r2SCAN+U predicts that Fr3WF7 [P4/mbm, #127] has an absolute local spin moment on W including SOC of 0.89 μ_B and a total spin moment M_spin with spin–orbit coupling (SOC) of 1.93 μB per formula unit.
r2SCAN+rVV10 gives Ba2USbSe6 [P21/c] an absolute local spin moment on U including SOC of 1.27 μ_B.
DFT (r2SCAN) gives Cr5SnSe8 [Cm] an absolute local spin moment on Se including SOC of 0.12 μ_B and a total spin moment M_spin with spin–orbit coupling (SOC) of 16.00 μB per formula unit.
DFT (r2SCAN) gives Cs2LaNp3O12 [R-3m, #166] an absolute local spin moment on Np including SOC of 0.58 μ_B and a total spin moment M_spin with spin–orbit coupling (SOC) of 0.56 μB per formula unit.
DFT (r2SCAN) gives Bi2MnRhO8 [Cmmm, #65] an absolute local spin moment on Mn including SOC of 2.73 μ_B.
r2SCAN+U+rVV10 predicts that Na2PbMnCl6 [R3] has an absolute local spin moment on Mn including SOC of 4.49 μ_B.
DFT (r2SCAN) gives K3Ca2IrO6 [C2/m] an absolute local spin moment on Ir including SOC of 0.78 μ_B.
r2SCAN+rVV10 predicts that K2HgAuCl6 [C2/m] has an absolute local spin moment on Au including SOC of 0.38 μ_B.
DFT (r2SCAN) gives RbMnHfS3 [Cmcm, #63] an absolute local spin moment on Mn including SOC of 3.68 μ_B, an absolute local spin moment on Hf including SOC of 0.19 μ_B and a total spin moment M_spin with spin–orbit coupling (SOC) of 4.00 μB per formula unit.
DFT (r2SCAN) predicts that Ba2PuO2(AsO4)2 [C2/m, #12] has an absolute local spin moment on Pu including SOC of 1.54 μ_B and a total spin moment M_spin with spin–orbit coupling (SOC) of 1.92 μB per formula unit.
DFT (r2SCAN) predicts that Na5Cm4Si4O16F [I-4, #82] has a Cm-site μ_spin magnitude (incl. SO coupling) of 6.23 μ_B.
DFT (r2SCAN) predicts that Y2TiPt4Ga3 [P-4m2, #115] has an absolute local spin moment on Ti including SOC of 0.19 μ_B and a total spin moment M_spin with spin–orbit coupling (SOC) of 0.49 μB per formula unit.